First-principles data

Compound; System; Functional; Remark; log10(kf/s⁻¹) with zero-point energy correction at 125 °C; log10(kf/s⁻¹) with zero-point energy correction at 400 °C; Base-10 logarithm of the reverse rate constant (s⁻¹) including zero-point energy at 125 °C; Base-10 logarithm of the reverse rate constant (s⁻¹) including zero-point energy at 400 °C
near-interface Si dangling bond with three Si back-bonds at HfSiO4/Si(001); 0.6 Å into the Si from interface 1, the upper (001) face of Si against HfSiO4, total charge 0, reaction: Si• + HF → Si-F + H; r2SCAN + transition-state theory with a kT/h prefactor; "one path at one site in one model; the released atom ends up bonded, not free; more than one step, with one saddle converged; not checked against measurements"; -0.5; 5.2; 6.5; 9.3